Calculated properties

Zn2PtGa [F-43m, No. 216]
functional: LDA
V/N: 14 Å3/atom

CaMgF4 [P4/mmm, No. 123], under biaxial strain of -2% in the (100) plane
functional: PBE
cell parameter along the c axis: 5.211 Å
crystal density: 3.263 g/cm³
average distance from each atom to its closest neighbor: 2.223 Å
distance from magnesium to the closest atom in its first coordination shell: 2.188 Å
longest center-to-vertex distance in the Mg coordination polyhedron: 2.242 Å
strain component in the direction normal to (100): 1.982 %

PtPd2NiSi4 [Pm], -2.4% biaxial strain in the (001) plane
functional: PW91
mean density of states in a window of roughly ±0.2 eV centred on EF: 0.308 states/eV per atom
total energy per atom referenced to zero strain: 12.53 meV per atom
average in-plane stress (tensile positive): -5.519 GPa

Zr11VO24 [Pmm2, No. 25], under biaxial strain of +1% in the (001) plane
functional: PBE
maximum local spin moment: 0.730 μ_B
total energy per atom referenced to zero strain: 3.410 meV per atom
average in-plane stress (tensile positive): 4.749 GPa

CsFe2SiAs [I4mm, No. 107], ferromagnetic order
functional: SCAN
magnetic moment: 0.5 μB per atom

Cr9Ag2CuO16 [P-4m2, No. 115]
functional: PBE+U
a-axis lattice constant: 6.021 Å
cell parameter along the c axis: 8.826 Å

MgHgSe2 [R3m, No. 160]
functional: PBE
formation enthalpy: -0.7 eV per atom

PbNi2O3 [Cmmm, No. 65], under 2 GPa pressure
functional: r2SCAN
V/N: 13 Å3/atom